Relaxed structures from a DFT study of interstitial Na at the Te core of the Frank partial of interstitial type in CdTe (F-43m)

They can include metastable forms and reference structures, such as a clean host or a free molecule. Learned potentials proposed many of the starting structures, and made any amorphous part.

The defect in the dipole's cell (Cd312NaTe312, net moment 1 μB), relaxed in r2SCAN:
625
Lattice="24.1519 -24.6526 0.0031 23.9229 24.6526 -0.1369 0 0 18.5481" pbc="T T T"
Cd 41.631 2.27 -0.062
Te 33.551 3.307 -0.059
Cd 35.854 5.058 -0.057
Te 28.054 7.072 -0.073
Cd 22.594 7.997 -0.06
Cd 30.729 8.093 -0.1
Cd 38.487 9.297 -0.132
Te 22.67 10.847 -0.083
Te 30.768 10.968 -0.113
Cd 25.365 11.773 -0.097
Cd 17.4 12.164 -0.064
Te 17.371 14.993 -0.089
Cd 27.92 -18.451 -0.012
Te 27.92 -15.632 -0.016
Cd 30.614 -14.796 -0.012
Cd 22.638 -14.669 -0.016
Te 14.684 -12.51 0.014
Te 30.629 -11.978 -0.018
Te 22.635 -11.836 -0.021
Cd 33.393 -11.36 -0.017
Cd 17.235 -11.205 -0.01
Cd 25.307 -10.87 -0.022
Te 9.506 -9.493 0.004
Te 33.352 -8.51 -0.022
Te 17.318 -8.352 -0.008
Cd 12.038 -8.141 -0.006
Te 25.34 -8.029 -0.026
Cd 36.13 -7.965 -0.008
Cd 19.92 -7.165 -0.02
Cd 28.046 -7.138 -0.024
Te 12.219 -5.309 -0.005
Te 36.076 -5.087 0.033
Te 19.943 -4.304 -0.027
Te 28.102 -4.286 -0.021
Cd 30.841 -3.45 -0.017
Cd 22.625 -3.323 -0.025
Te 30.859 -0.562 0.016
Te 22.604 -0.464 -0.029
Cd 17.045 0.262 -0.021
Cd 33.582 0.341 -0.004
Cd 25.33 0.437 -0.018
Te 17.057 3.298 -0.026
Te 25.322 3.292 -0.037
Cd 19.786 4.246 -0.036
Cd 28.044 4.214 -0.042
Te 9.013 5.07 -0.017
Te 19.865 7.126 -0.048
Te 11.849 8.512 0.006
Cd 14.687 8.738 -0.032
Te 14.623 11.607 -0.028
Cd 11.704 5.752 0.128
Cd 37.711 1.987 1.038
Cd 40.474 -1.382 2.029
Te 7.793 1.449 2.008
Te 43.092 -2.355 2.129
Cd 13.431 -0.231 2.09
Te 40.22 -5.824 2.193
Cd 42.969 -5.162 2.181
Te 10.768 -1.738 2.201
Te 40.295 1.4 2.227
Cd 5.143 2.387 2.231
Cd 45.524 2.385 2.17
Te 37.392 4.506 2.238
Cd 39.946 5.771 2.159
Te 32.114 7.173 2.218
Cd 26.676 8.001 2.242
Cd 34.565 8.686 2.167
Te 26.728 10.851 2.221
Te 34.695 11.536 2.187
Cd 21.359 11.838 2.238
Cd 29.396 11.873 2.205
Te 21.396 14.677 2.212
Te 29.446 14.728 2.191
Cd 24.088 15.579 2.202
Cd 32.026 15.947 2.182
Cd 16.071 16.013 2.228
Te 24.094 18.412 2.181
Cd 26.746 19.397 2.188
Cd 24.115 23.226 2.166
Te 24.239 -23.255 2.34
Te 21.39 -19.451 2.309
Cd 24.015 -18.438 2.312
Te 16.006 -16.064 2.315
Te 31.919 -15.798 2.297
Te 23.964 -15.611 2.305
Cd 18.6 -14.89 2.299
Cd 26.626 -14.659 2.309
Te 34.682 -12.395 2.313
Te 18.644 -12.055 2.293
Te 26.633 -11.828 2.301
Cd 13.285 -11.719 2.328
Cd 29.338 -10.969 2.305
Cd 21.264 -10.932 2.295
Te 37.415 -9.075 2.304
Te 13.416 -8.871 2.342
Te 21.306 -8.085 2.289
Te 29.364 -8.13 2.298
Cd 15.926 -7.47 2.299
Cd 32.11 -7.374 2.291
Cd 23.98 -7.096 2.291
Te 8.169 -5.87 2.308
Cd 10.733 -4.627 2.26
Te 15.973 -4.605 2.284
Te 32.141 -4.507 2.304
Te 24.022 -4.247 2.285
Cd 18.563 -3.396 2.302
Cd 26.732 -3.338 2.296
Te 2.828 -2.419 2.331
Cd 7.934 -1.329 2.283
Te 18.499 -0.512 2.315
Te 26.75 -0.483 2.294
Cd 29.476 0.417 2.328
Cd 21.208 0.459 2.294
Te 21.18 3.322 2.292
Te 29.448 3.283 2.276
Cd 23.92 4.21 2.282
Cd 32.145 4.268 2.254
Cd 15.964 4.526 2.296
Te 5.06 5.205 2.29
Cd 7.734 6.05 2.297
Te 23.97 7.063 2.256
Te 15.803 7.448 2.296
Cd 18.578 8.185 2.273
Te 18.626 11.043 2.257
Cd 13.334 12.714 2.293
Cd 34.922 -3.827 2.366
Te 34.905 -0.886 2.353
Te 11.606 2.053 2.408
Te 13 4.478 2.374
Cd 10.527 9.428 2.359
Cd 37.064 0.024 4.035
Cd 9.11 2.355 4.278
Te 39.033 -2.061 4.358
Cd 38.901 -4.847 4.514
Cd 44.369 -1.427 4.453
Te 44.259 1.381 4.466
Te 41.379 5.078 4.485
Te 35.966 7.908 4.48
Cd 30.733 8.098 4.535
Cd 38.488 9.282 4.495
Te 30.771 10.974 4.522
Cd 25.374 11.783 4.539
Cd 33.3 12.329 4.503
Te 25.419 14.626 4.519
Te 17.363 14.983 4.547
Cd 28.082 15.619 4.51
Cd 20.107 15.689 4.528
Te 20.111 18.508 4.497
Te 28.09 18.46 4.499
Cd 22.792 19.398 4.494
Te 22.842 22.225 4.47
Cd 25.551 -22.257 4.635
Te 25.315 -19.432 4.619
Cd 20.068 -18.52 4.625
Cd 27.957 -18.472 4.626
Te 19.996 -15.706 4.62
Te 27.931 -15.65 4.621
Cd 30.628 -14.825 4.628
Cd 22.631 -14.663 4.619
Te 14.692 -12.526 4.626
Te 30.629 -12 4.618
Te 22.629 -11.831 4.617
Cd 33.381 -11.333 4.619
Cd 17.247 -11.231 4.608
Cd 25.302 -10.865 4.617
Te 9.504 -9.474 4.641
Te 33.348 -8.491 4.614
Te 17.339 -8.38 4.582
Cd 12.015 -8.076 4.65
Te 25.337 -8.025 4.613
Cd 36.131 -7.964 4.628
Cd 19.935 -7.18 4.61
Cd 28.044 -7.132 4.616
Cd 6.776 -5.099 4.635
Te 19.97 -4.319 4.603
Te 28.1 -4.281 4.617
Cd 14.646 -3.685 4.607
Cd 30.841 -3.449 4.623
Cd 22.646 -3.325 4.605
Cd 4.107 -1.399 4.629
Te 22.643 -0.468 4.591
Cd 33.583 0.338 4.631
Cd 17.08 0.41 4.628
Cd 25.362 0.443 4.613
Te 4.056 1.422 4.638
Cd 41.609 2.278 4.56
Te 25.333 3.297 4.597
Te 33.548 3.305 4.578
Cd 28.053 4.22 4.593
Cd 19.782 4.252 4.619
Cd 35.853 5.048 4.577
Te 9.057 5.119 4.602
Te 19.873 7.131 4.591
Te 28.058 7.077 4.559
Cd 22.601 8.002 4.574
Te 11.85 8.354 4.646
Cd 14.663 8.721 4.64
Te 22.679 10.853 4.555
Te 14.605 11.589 4.608
Cd 17.383 12.151 4.576
Te 12.121 -5.19 4.679
Te 36.075 -5.085 4.668
Te 6.795 -2.271 4.662
Te 14.399 -0.806 4.669
Te 30.858 -0.561 4.653
Te 17.03 3.359 4.668
Cd 11.423 -1.717 4.834
Cd 11.844 5.544 4.835
Cd 37.71 1.984 5.719
Cd 40.475 -1.382 6.671
Te 40.223 -5.822 6.83
Cd 42.973 -5.16 6.819
Te 43.093 -2.354 6.772
Cd 45.508 2.387 6.768
Cd 39.95 5.778 6.8
Cd 34.564 8.675 6.799
Te 34.691 11.524 6.817
Cd 29.4 11.874 6.842
Te 21.402 14.689 6.847
Te 29.446 14.729 6.832
Cd 24.094 15.587 6.837
Cd 32.028 15.936 6.831
Te 24.095 18.419 6.812
Cd 26.748 19.399 6.811
Cd 24.116 23.214 6.779
Te 24.22 -23.267 6.901
Te 21.39 -19.449 6.937
Cd 24.018 -18.439 6.926
Te 31.941 -15.823 6.929
Te 23.964 -15.612 6.934
Cd 18.597 -14.887 6.937
Cd 26.625 -14.659 6.933
Te 34.683 -12.38 6.929
Te 18.637 -12.051 6.932
Cd 13.286 -11.753 6.936
Te 26.633 -11.828 6.933
Cd 29.339 -10.972 6.933
Cd 21.259 -10.933 6.937
Te 37.417 -9.069 6.94
Te 13.428 -8.908 6.934
Te 21.301 -8.085 6.933
Te 29.362 -8.133 6.934
Cd 15.958 -7.554 6.9
Cd 32.108 -7.381 6.94
Cd 23.975 -7.094 6.932
Te 16.037 -4.699 6.857
Te 32.136 -4.514 6.944
Te 24.02 -4.244 6.93
Cd 18.583 -3.386 6.916
Cd 26.731 -3.337 6.937
Te 2.832 -2.419 6.929
Te 18.559 -0.504 6.901
Te 26.75 -0.481 6.94
Cd 21.251 0.463 6.902
Te 40.311 1.401 6.869
Te 8.196 1.512 6.861
Cd 5.476 2.369 6.909
Te 21.201 3.326 6.926
Te 29.446 3.283 6.915
Te 12.904 4.044 6.948
Cd 23.934 4.218 6.916
Cd 32.143 4.265 6.892
Te 37.392 4.52 6.877
Te 5.088 5.177 6.931
Te 23.981 7.07 6.889
Te 32.111 7.169 6.853
Te 15.847 7.487 6.941
Cd 26.685 8.005 6.877
Cd 18.599 8.204 6.918
Cd 10.546 9.449 6.934
Te 26.734 10.855 6.857
Te 18.641 11.062 6.892
Cd 21.371 11.852 6.874
Cd 13.337 12.718 6.932
Cd 16.073 16.016 6.863
Te 16.002 -16.057 6.953
Te 8.17 -5.881 6.963
Cd 34.918 -3.837 7.004
Cd 8.071 -1.31 6.981
Te 34.888 -0.898 6.992
Cd 29.477 0.417 6.968
Cd 15.689 4.575 6.97
Cd 7.759 6.013 6.96
Cd 10.71 -4.609 7.093
Na 12.735 0.868 7.432
Te 10.807 -1.764 7.455
Cd 37.058 0.02 8.65
Te 14.739 -1.03 8.827
Te 39.026 -2.062 8.994
Cd 38.898 -4.85 9.15
Cd 44.386 -1.423 9.088
Te 3.976 1.423 9.13
Te 44.285 1.386 9.093
Te 41.387 5.075 9.119
Cd 11.87 5.589 9.084
Te 35.964 7.912 9.119
Cd 38.482 9.295 9.133
Cd 33.298 12.3 9.143
Te 20.121 18.519 9.134
Te 28.063 18.453 9.135
Cd 22.803 19.409 9.131
Te 22.863 22.237 9.105
Cd 25.484 -22.245 9.19
Te 25.297 -19.421 9.245
Cd 27.941 -18.466 9.236
Te 27.935 -15.645 9.242
Cd 30.634 -14.817 9.234
Te 30.633 -11.994 9.248
Te 17.329 -8.383 9.234
Cd 19.921 -7.172 9.248
Te 19.956 -4.31 9.241
Cd 14.684 -3.86 9.196
Cd 22.635 -3.319 9.246
Te 6.716 -2.287 9.247
Te 22.622 -0.461 9.243
Cd 41.633 2.275 9.199
Te 25.327 3.295 9.239
Te 33.549 3.305 9.215
Te 17.044 3.351 9.236
Cd 28.048 4.215 9.233
Cd 19.773 4.26 9.235
Cd 35.852 5.054 9.217
Te 19.899 7.14 9.228
Te 28.054 7.073 9.198
Cd 22.62 8.007 9.21
Cd 30.73 8.088 9.173
Te 11.854 8.403 9.218
Te 22.687 10.859 9.191
Te 30.766 10.962 9.16
Te 14.617 11.612 9.246
Cd 25.379 11.784 9.176
Cd 17.393 12.17 9.207
Te 25.414 14.626 9.156
Te 17.371 15 9.183
Cd 28.075 15.616 9.151
Cd 20.117 15.701 9.164
Cd 20.074 -18.518 9.258
Te 19.996 -15.704 9.257
Cd 22.634 -14.669 9.253
Te 14.675 -12.512 9.266
Te 22.629 -11.835 9.254
Cd 33.395 -11.364 9.265
Cd 17.238 -11.233 9.252
Cd 25.302 -10.868 9.252
Te 9.502 -9.512 9.281
Te 33.35 -8.513 9.254
Cd 12.051 -8.205 9.286
Te 25.336 -8.028 9.251
Cd 36.128 -7.967 9.265
Cd 28.043 -7.137 9.254
Te 12.213 -5.377 9.329
Cd 6.744 -5.106 9.27
Te 36.073 -5.088 9.307
Te 28.1 -4.285 9.256
Cd 30.84 -3.448 9.262
Cd 4.052 -1.393 9.259
Te 30.858 -0.561 9.293
Cd 33.584 0.339 9.273
Cd 17.159 0.367 9.267
Cd 25.344 0.441 9.255
Te 9.077 5.087 9.26
Cd 14.672 8.74 9.256
Cd 9.278 2.282 9.424
Cd 37.715 1.987 10.322
Te 11.828 1.801 10.679
Cd 13.408 -0.604 11.191
Cd 40.474 -1.38 11.302
Te 43.093 -2.352 11.4
Cd 45.534 2.387 11.401
Cd 39.947 5.775 11.428
Cd 34.564 8.669 11.444
Cd 24.116 23.234 11.426
Te 24.252 -23.247 11.528
Te 40.221 -5.823 11.467
Cd 42.97 -5.158 11.453
Te 16.031 -4.706 11.535
Te 7.638 1.422 11.524
Te 40.306 1.402 11.494
Cd 5.016 2.411 11.537
Cd 32.144 4.263 11.531
Te 37.393 4.51 11.511
Te 13.073 4.667 11.483
Cd 7.731 6.062 11.534
Te 23.977 7.066 11.533
Te 32.11 7.166 11.493
Cd 26.681 7.999 11.518
Cd 18.655 8.262 11.544
Te 26.728 10.848 11.496
Te 18.665 11.109 11.529
Te 34.691 11.515 11.463
Cd 21.397 11.876 11.511
Cd 29.395 11.862 11.48
Te 21.412 14.709 11.486
Te 29.436 14.714 11.468
Cd 24.104 15.6 11.476
Cd 32.016 15.919 11.462
Cd 16.069 16.014 11.501
Te 24.1 18.43 11.452
Cd 26.752 19.412 11.454
Te 21.388 -19.449 11.575
Te 29.197 -19.429 11.566
Cd 24.015 -18.437 11.567
Te 16.001 -16.059 11.584
Te 31.929 -15.787 11.558
Te 23.968 -15.61 11.57
Cd 18.595 -14.884 11.575
Cd 26.633 -14.663 11.561
Te 34.688 -12.439 11.57
Te 18.632 -12.048 11.576
Cd 13.291 -11.768 11.604
Te 26.634 -11.831 11.568
Cd 29.341 -10.977 11.569
Cd 21.256 -10.933 11.57
Te 37.413 -9.073 11.578
Te 13.43 -8.93 11.626
Te 21.296 -8.085 11.566
Te 29.364 -8.136 11.57
Cd 15.95 -7.559 11.564
Cd 32.111 -7.379 11.569
Cd 23.971 -7.097 11.568
Te 8.143 -5.91 11.587
Te 32.14 -4.511 11.58
Te 24.016 -4.246 11.565
Cd 34.922 -3.828 11.642
Cd 18.573 -3.397 11.566
Cd 26.727 -3.339 11.573
Te 2.832 -2.404 11.583
Te 10.757 -1.916 11.576
Cd 7.992 -1.349 11.572
Te 34.906 -0.887 11.632
Te 18.541 -0.513 11.594
Te 26.747 -0.484 11.575
Cd 29.472 0.415 11.605
Cd 21.235 0.465 11.57
Te 21.18 3.327 11.559
Te 29.446 3.281 11.553
Cd 23.918 4.214 11.555
Cd 15.907 4.619 11.552
Te 15.912 7.555 11.562
Cd 10.564 9.366 11.573
Cd 13.329 12.717 11.564
Cd 10.726 -4.723 11.65
Cd 37.061 0.026 13.322
Te 39.036 -2.059 13.633
Cd 44.372 -1.419 13.722
Te 44.279 1.39 13.714
Te 22.847 22.237 13.735
Cd 38.903 -4.846 13.789
Cd 14.653 -3.822 13.845
Te 14.487 -0.995 13.761
Te 11.621 1.816 13.791
Cd 41.629 2.284 13.819
Te 41.378 5.084 13.755
Cd 11.713 5.475 13.822
Te 28.054 7.073 13.838
Te 35.967 7.899 13.759
Cd 30.73 8.09 13.812
Cd 38.491 9.269 13.776
Te 22.683 10.852 13.83
Te 30.767 10.964 13.8
Cd 25.376 11.78 13.817
Cd 17.376 12.156 13.846
Cd 33.297 12.31 13.781
Te 25.413 14.623 13.795
Te 17.362 14.988 13.822
Cd 28.075 15.613 13.788
Cd 20.106 15.695 13.803
Te 28.069 18.45 13.772
Te 20.112 18.515 13.77
Cd 22.793 19.408 13.766
Cd 25.409 -22.249 13.893
Te 25.287 -19.421 13.892
Cd 20.067 -18.514 13.893
Cd 27.929 -18.454 13.891
Te 19.996 -15.7 13.894
Te 27.927 -15.635 13.888
Cd 30.629 -14.822 13.881
Cd 22.634 -14.664 13.887
Te 14.696 -12.54 13.915
Te 30.635 -11.996 13.886
Te 22.627 -11.83 13.89
Cd 33.396 -11.359 13.875
Cd 17.242 -11.224 13.902
Cd 25.302 -10.869 13.886
Te 9.503 -9.502 13.916
Te 33.353 -8.511 13.884
Te 17.327 -8.375 13.899
Cd 12.031 -8.139 13.948
Te 25.333 -8.028 13.887
Cd 36.131 -7.965 13.902
Cd 19.924 -7.181 13.889
Cd 28.041 -7.138 13.887
Cd 6.76 -5.128 13.923
Te 36.078 -5.087 13.942
Te 19.96 -4.321 13.883
Te 28.096 -4.286 13.892
Cd 30.837 -3.453 13.898
Cd 22.636 -3.326 13.885
Te 6.758 -2.309 13.911
Cd 4.096 -1.404 13.904
Te 30.853 -0.564 13.929
Te 22.635 -0.468 13.884
Cd 33.578 0.335 13.906
Cd 17.03 0.361 13.879
Cd 25.353 0.44 13.894
Te 3.887 1.411 13.9
Cd 8.846 2.286 13.876
Te 17.018 3.346 13.89
Te 25.327 3.294 13.872
Te 33.548 3.301 13.854
Cd 19.767 4.247 13.88
Cd 28.047 4.216 13.868
Cd 35.858 5.038 13.855
Te 8.934 5.111 13.888
Te 19.887 7.13 13.866
Cd 22.611 7.999 13.855
Te 11.829 8.326 13.908
Cd 14.64 8.72 13.853
Te 14.598 11.59 13.882
Te 12.157 -5.306 13.994
Cd 11.438 -1.01 14.134
Cd 37.731 1.978 15.007
Cd 40.483 -1.379 15.942
Te 43.103 -2.349 16.046
Te 40.227 -5.82 16.105
Cd 42.976 -5.155 16.094
Te 40.34 1.405 16.135
Cd 45.466 2.387 16.053
Cd 39.956 5.776 16.078
Te 32.111 7.167 16.131
Cd 34.564 8.672 16.077
Te 26.731 10.85 16.135
Te 34.691 11.519 16.099
Cd 21.365 11.846 16.143
Cd 29.397 11.874 16.117
Te 21.395 14.683 16.12
Te 29.448 14.727 16.106
Cd 24.085 15.585 16.11
Cd 32.031 15.945 16.096
Cd 16.074 16.017 16.14
Te 24.082 18.417 16.087
Cd 26.736 19.391 16.086
Cd 24.104 23.219 16.057
Te 24.173 -23.264 16.203
Te 21.376 -19.448 16.212
Te 29.199 -19.421 16.22
Cd 24.001 -18.432 16.205
Te 16.006 -16.058 16.236
Te 31.918 -15.773 16.222
Te 23.962 -15.606 16.208
Cd 18.599 -14.882 16.217
Cd 26.626 -14.656 16.207
Te 34.686 -12.391 16.205
Te 18.635 -12.045 16.223
Cd 13.293 -11.771 16.229
Te 26.634 -11.826 16.205
Cd 29.342 -10.974 16.201
Cd 21.26 -10.932 16.212
Te 37.418 -9.07 16.216
Te 13.448 -8.933 16.242
Te 21.297 -8.083 16.212
Te 29.363 -8.135 16.204
Cd 15.943 -7.501 16.214
Cd 32.112 -7.389 16.204
Cd 23.972 -7.097 16.207
Te 8.19 -5.878 16.233
Te 15.994 -4.65 16.207
Te 32.136 -4.52 16.215
Te 24.014 -4.246 16.208
Cd 18.557 -3.395 16.189
Cd 26.725 -3.341 16.211
Te 2.814 -2.427 16.202
Cd 8.04 -1.373 16.236
Te 18.513 -0.513 16.179
Te 26.744 -0.485 16.219
Cd 29.471 0.415 16.244
Cd 21.211 0.452 16.186
Cd 5.116 2.419 16.226
Te 21.186 3.318 16.192
Te 29.444 3.28 16.19
Cd 23.922 4.211 16.189
Cd 32.142 4.263 16.167
Te 37.399 4.517 16.156
Cd 15.889 4.56 16.234
Cd 7.727 6.079 16.22
Te 23.975 7.063 16.175
Te 15.823 7.484 16.19
Cd 26.68 8.001 16.156
Cd 18.594 8.202 16.174
Cd 10.534 9.431 16.181
Te 18.632 11.057 16.163
Cd 13.337 12.719 16.202
Cd 10.705 -4.488 16.289
Cd 34.917 -3.841 16.277
Te 34.885 -0.902 16.265
Te 7.728 1.429 16.262
Te 12.954 4.575 16.352
Te 10.767 -1.697 16.694
Te 12.016 1.969 16.717
Cd 37.056 0.016 17.919
Te 14.49 -0.836 18.185
Te 39.031 -2.059 18.264
Cd 9.519 2.3 18.321
Cd 38.901 -4.846 18.422
Cd 44.388 -1.422 18.368
Te 44.286 1.388 18.398
Te 41.386 5.071 18.4
Te 35.967 7.916 18.397
Cd 33.298 12.317 18.417
Te 25.403 14.615 18.429
Cd 28.065 15.601 18.421
Cd 20.116 15.697 18.441
Te 28.047 18.437 18.41
Te 20.119 18.515 18.41
Cd 22.801 19.407 18.412
Te 22.864 22.235 18.39
Cd 25.377 -22.239 18.527
Te 25.278 -19.414 18.529
Cd 20.073 -18.521 18.54
Te 20.002 -15.708 18.531
Cd 6.732 -5.143 18.529
Cd 14.632 -3.64 18.511
Te 6.684 -2.332 18.532
Cd 4.034 -1.421 18.535
Te 3.842 1.393 18.509
